Simulation summary

When CoRh2F12 [R-3] (double counting: following, bands: pbesol, kelvin: 600) is calculated with PBEsol+DMFT at 600 K, the magnetic ions' share of the states at the poorer edge of that gap is 71 %. When triclinic barium dimolybdate [P-1] is calculated with r2SCAN, the theoretical least direct gap is 3.68 eV. When the triclinic Tl2Sb2TeSeS2 (10-1) surface [P-1] is calculated with r2SCAN+rVV10, the surface energy is 0.26 J/m2. When monoclinic LiAgAl2Te4 [Pc] is calculated with r2SCAN+rVV10, the energy of formation is -0.61 eV/atom. We ran r2SCAN on L12 triiron aluminide and found that its net moment is 1.80 μB/atom. As measured, Fe3Al (Fm-3m) has a saturation moment per atom of 1.3 μB. When monoclinic Y2PtSe4 [P2_1/m] is calculated with r2SCAN+rVV10, the energy of formation is -1.66 eV/atom. We ran r2SCAN on Ca2CuGe2As [R3m] and found that its shear modulus is 42 GPa and its Young's modulus is 104 GPa. We ran r2SCAN on triclinic KAl2SbO6 [P1] and found that its energy of formation is -2.51 eV/atom.